Formula & Space group & Functional & Result \\
\hline
Zn(NO$_3$)$_2$ (zinc nitrate) & R-3 & r2SCAN+SOC & spin-orbit-induced spin splitting in the valence band 0.00 meV; linear-in-k valence-band spin-splitting parameter 0.00 eV Å; conduction band spin-splitting energy 0.00 meV; k-linear conduction-band spin-splitting coefficient 0.00 eV Å \\
AuBr & P42/ncm & r2SCAN+SOC & spin-orbit-induced spin splitting in the valence band 0.00 meV; linear-in-k valence-band spin-splitting parameter 0.00 eV Å; conduction band spin-splitting energy 0.00 meV; k-linear conduction-band spin-splitting coefficient 0.00 eV Å \\
Cs$_6$Cd$_2$O$_5$ & Cm & r2SCAN+SOC & spin-orbit-induced spin splitting in the valence band 5 meV; conduction band spin-splitting energy 0.00 meV \\
KZnInF6 & P-31c & r2SCAN+SOC & spin-orbit-induced spin splitting in the valence band 0.00 meV; linear-in-k valence-band spin-splitting parameter 0.00 eV Å; conduction band spin-splitting energy 0.00 meV; k-linear conduction-band spin-splitting coefficient 0.00 eV Å \\
TlCaSCl & R3m & r2SCAN+SOC & spin-orbit-induced spin splitting in the valence band 0.00 meV; conduction band spin-splitting energy 140 meV; k-linear conduction-band spin-splitting coefficient 0.52 eV Å \\
CsAsS & C2/m & r2SCAN+SOC & spin-orbit-induced spin splitting in the valence band 0.00 meV; linear-in-k valence-band spin-splitting parameter 0.00 eV Å; conduction band spin-splitting energy 0.00 meV; k-linear conduction-band spin-splitting coefficient 0.00 eV Å \\
Au$_2$InGaO$_6$ & C2/c & r2SCAN+SOC & spin-orbit-induced spin splitting in the valence band 0.00 meV; linear-in-k valence-band spin-splitting parameter 0.00 eV Å; conduction band spin-splitting energy 0.00 meV; k-linear conduction-band spin-splitting coefficient 0.00 eV Å \\
Li2(UO2)3(P2O7)2 & P-1 & r2SCAN+SOC & spin-orbit-induced spin splitting in the valence band 0.00 meV; linear-in-k valence-band spin-splitting parameter 0.00 eV Å; conduction band spin-splitting energy 0.00 meV; k-linear conduction-band spin-splitting coefficient 0.00 eV Å \\
(NH$_4$)$_2$MoO$_4$ & C2/m & r2SCAN+SOC & spin-orbit-induced spin splitting in the valence band 0.00 meV; linear-in-k valence-band spin-splitting parameter 0.00 eV Å; conduction band spin-splitting energy 0.00 meV; k-linear conduction-band spin-splitting coefficient 0.00 eV Å \\
KPaS$_3$ & R-3 & r2SCAN+SOC & spin-orbit-induced spin splitting in the valence band 0.00 meV; linear-in-k valence-band spin-splitting parameter 0.00 eV Å; conduction band spin-splitting energy 0.00 meV; k-linear conduction-band spin-splitting coefficient 0.00 eV Å \\
La$_2$SiO$_4$(CN$_2$) & P-1 & r2SCAN+SOC & spin-orbit-induced spin splitting in the valence band 0.00 meV; linear-in-k valence-band spin-splitting parameter 0.00 eV Å; conduction band spin-splitting energy 0.00 meV; k-linear conduction-band spin-splitting coefficient 0.00 eV Å \\
Ruddlesden-Popper strontium orthotitanate & I4/mmm & r2SCAN+SOC & spin-orbit-induced spin splitting in the valence band 0.00 meV; linear-in-k valence-band spin-splitting parameter 0.00 eV Å; conduction band spin-splitting energy 0.00 meV; k-linear conduction-band spin-splitting coefficient 0.00 eV Å \\